Calculated properties

compound, symmetry, case, method, remark, result
a single Rh adatom on Hf(0001), -, -, RPBE, the same calculation in r2SCAN+rVV10 missed its lab check on barriers; the slab's magnetism may be an artefact, Ea for hopping along the fast-diffusion direction 0.328 eV
amorphous InGaZnO_x (In/Ga/Zn molar ratio 1/3/2), -, "O atom (neighbours Ga at 1.80 Å (which has 5 O), Zn at 2.00 Å (5 O), In at 2.12 Å (5 O); 3.04 Å from the defect) at an O vacancy (charge +2; the missing O was bonded to 2 Ga and 1 Zn; nearest metals Ga at 1.9 Å, Zn at 2.1 Å, Ga at 2.6 Å, Ga at 3.2 Å and Zn at 3.3 Å), broadening of 1 eV, energy axis shifted so the ZnO peak matches experiment", LAK with a full core hole on r2SCAN geometries, not checked against measurements; a learned potential made the glass, "oxygen K-edge photoabsorption cross section at peak 1 of 2 0.89 Mb; σ_peak (O K-edge, 2nd of 2 peaks) 0.74 Mb"
bare monoclinic-phase HfO2 (001) substrate, -, "B atom (in BH2; bonded to 2 H, and to O of the surface) of reacted B2H6 (split into BH2 (on Hf and O) and BH4 (on Hf)), at a coverage of 0.95/nm²", r2SCAN ΔSCF on r2SCAN+rVV10 geometries, "not checked against measurements; the surface is metastable, as it has a lower form; other products may be lower", B 1s CLS vs. the B site with 4 H and one B as bonded neighbors in gas-phase B2H6 -0.03 eV; ΔBE_initial-state(B 1s) vs. B bonded to 4 H and B in B2H6(g) 1.27 eV; final-state contribution to the B 1s core-level shift relative to B bonded to 4 H and B in gas-phase B2H6 -1.30 eV
zinc-blende InP, F-43m, "Mg on In's site next to N on P's site, charge -1, C3v symmetry, local vibrational mode: the 2nd highest of 4, 2-fold degenerate", HSE06 at r2SCAN's lattice, -, "harmonic mode frequency ω (64-site supercell, Brillouin zone sampled at one point) 464 cm^-1"
"Ga interstitial in hydrogenated amorphous silicon carbonitride (a-SiCN:H, 21 at.% H)", -, "charge q = +3, EF − E_VBM = Eg/2, mean of the per-cell minimum-energy sites", DD-PBE0 on r2SCAN geometries, not checked against measurements; the glass is a bond-switching model; the guest binds to a flaw of the glass in some cells; the glass settled further in some cells, solution energy relative to a free Ga atom 0.49 eV
"Co/Mo(2 ML)/Ru(0001) (single adatom, pseudomorphic film)", -, -, transition-state theory on RPBE with r2SCAN+rVV10's prefactor, not checked against measurements; functionals disagree on its spin; the added element's arrangement is assumed, Γ_hop per path in the second easiest direction at 25 °C 210000 s⁻¹; Γ_hop per path in the second easiest direction at 100 °C 5.3e+06 s⁻¹; Γ_hop per path in the second easiest direction at 250 °C 2.2e+08 s⁻¹; Γ_hop per path in the second easiest direction at 400 °C 1.7e+09 s⁻¹
monoclinic zirconium dioxide, "P21/c, No. 14", "complex formed by a lanthanum-for-zirconium substitution and an yttrium-for-zirconium substitution, charge -1, spin 1/2, about C1 symmetry, nucleus: Zr with 7 O at 2.02 to 2.37 Å, 2.08 Å from the atom with the most spin", PBEsol on HSE06 geometries, this charge is never the stable one, quadrupole interaction constant eQV_zz/h for zirconium-91 -45.4 MHz; N↑ − N↓ in the atom's Voronoi cell -0.011 electrons
gallium antimonide (GaSb), "F-43m, No. 216", "Sb-site Si in the core of the 30° Sb-core Shockley partial, Burgers vector 1/6⟨112⟩, line along ⟨110⟩, glide plane (111), core structure: glide set, with its core atoms paired along the line, one defect per 17.3 Å of line", r²SCAN, -, "dNN(Si) at the dislocation core, q = -1 2.39 angstrom; net atomic charge of Si at the dislocation core from Löwdin population analysis, charge state -1 0.01 e; distance from the dislocation core center to the most stable site, q = -1 1.2 angstrom; ΔV/V (Voronoi) of its most favorable site in the clean core (q = -1) 8.7 %"
amorphous Hf2Si2O5N2, -, "reaction Hf-O + H2 → Hf-H + H-O of one molecule with one Hf-O bond, at one 2.17 Å bond picked as typical, with the attacked Hf bonded to 6 O and 1 N, and the leaving O to 1 Si and 2 Hf at angles of 98° and 121° to the bond, in the product", r2SCAN+rVV10, a learned potential made the glass; other bonds change too; the attacked bond doesn't fully break, QTAIM charge of the attacked Hf center 2.54 e; Bader charge of the leaving oxygen -1.47 e; Bader charge q of the attacking H from the incoming molecule -0.56 e; Bader effective charge of the H atom that undergoes transfer 0.65 e
gas-phase dissociation Ni(CO)3(NCMe)⁺ → Ni(CO)2(NCMe)⁺ (rearranged) + CO, -, NCMe: acetonitrile, ωB97M-V//ωB97X-D3(BJ), not checked against measurements; far from the other functionals; the double hybrid and the other functionals disagree, energy change on dissociation at 0 K 0.60 eV
zirconium diboride (ZrB2), "P6/mmm, No. 191", "cadmium diffusing by the vacancy mechanism, substituting for Zr, as a complex with a vacant Zr site", PBEsol on r2SCAN geometries, not checked against measurements; activation energies built on it missed their lab check, "migration barrier within the (001) plane 5.16 eV; upper bound on the migration barrier for three-dimensional diffusion 8.69 eV; highest saddle-point energy for solute jumps, relative to the most stable solute–vacancy pair 0.86 eV"
monoclinic (P21/c) ZrO2 with Sc on 3.12% of the cation sites and H on 1.56% of the anion sites, -, "stress-free, one quasi-random Zr31ScO63H cell", LDA, not checked against measurements, one third of the trace of the optical dielectric tensor 5.29
S/Mo(100) at a coverage of 1.3 atoms/nm², -, "recoil ejection of S from the surface, T = 0 K, cell area A = 0.79 nm², outward recoil ⊥ surface, outermost S bound to 5 substrate Mo atoms", r2SCAN molecular dynamics, this method missed its lab check on differences between elements' cohesive energies; r2SCAN probably overstates the slab's magnetism, min. recoil energy required for ejection 7.18 eV; ratio of threshold recoil energy to frozen-atom removal energy 1.03
θ-Al2O3, C2/m, "Ga on Al's site next to Hf on Al's site, charge 0, spin 1/2, on the Al site with 4 O at a mean 1.77 Å and the Al site with 6 O at a mean 1.93 Å, about C1 symmetry, nucleus: Hf with 6 O at 2.02 to 2.25 Å, part of the defect and with the most spin", HSE, "hardly checked against measurements for such a metal; this charge is never the stable one; the orbital term is left out, and may be large; the isotropic part lacks core polarization", ¹⁷⁷Hf Fermi contact hyperfine interaction 214 MHz; dipolar ¹⁷⁷Hf hyperfine coupling constant T (A∥ = a_iso + 2T) 9.32 MHz
amorphous Ga2O3, -, "Ga atom (bonded to 5 O; to 6 O without the defect; 2.27 Å from the defect) at interstitial H (charge -1; as a hydroxyl; nearest metals Ga at 2.3 Å, Ga at 2.3 Å, Ga at 2.4 Å, Ga at 2.5 Å and Ga at 2.9 Å)", r²SCAN, such values missed their lab check; a learned potential made the glass; metals trap two of the electrons; includes a lasting rearrangement of the glass, ⁷¹Ga quadrupolar coupling constant C_Q 18.5 MHz; electric field gradient asymmetry parameter 0.47
"a C dangling bond (backed by three C, a C on a Si site of the top layer) near the interface of SiO2 on the polar faces of 4H-SiC (model 4)", -, "0.9 Å into the 4H-SiC from interface 1, the Si face, (0001), of 4H-SiC against SiO2, total charge 0, reaction: C-H + NH3 → C-NH2 + H2", HSE06 + transition-state theory with a kT/h prefactor, one path at one site in one model; the bonds that change differ from those named; not checked against measurements, log10(kf/s⁻¹) with zero-point energy correction at 125 °C -32.5; log10(kf/s⁻¹) with zero-point energy correction at 400 °C -13.7; base-10 logarithm of the reverse rate constant (s⁻¹) including zero-point energy at 125 °C -24.1; base-10 logarithm of the reverse rate constant (s⁻¹) including zero-point energy at 400 °C -8.7